DFT results

formula; case; functional; remark; result
hydroxylated α-Al2O3(0001) surface bearing 15.3 bridging OH per nm²; reaction O-H* + TiF4 → O-TiF3* + HF (first ligand exchange), periodic cell with a 1.37 nm² cross section; RPBE//r2SCAN+rVV10; r2SCAN+rVV10 missed its lab check on barriers; "activation energy from the adsorbed state 0.39 eV; energy of the transition state with respect to the infinitely separated reactants 0.70 eV; reverse barrier from the adsorbed products 1.06 eV; overall activation energy (maximum energy increase from any state to any later state, including desorption) 0.70 eV"
hydroxylated (101) surface of α-cristobalite SiO2, 4.9 OH nm⁻², all single silanols; "reaction O-Ni(acac)* + H2 → O-NiH* + Hacac (co-reactant's ligand exchange; following O-H* + Ni(acac)2 → O-Ni(acac)* + Hacac; the grafted Ni is bonded to one O and one OH of the surface), 1.63 nm² slab cell"; r2SCAN+rVV10; this method missed its lab check on barriers; "activation energy from the adsorbed state 1.42 eV; TS energy vs. separated reactants 1.33 eV; reverse barrier from the adsorbed products 0.26 eV; overall activation energy, largest rise from any state to a later one, with desorption included 2.23 eV"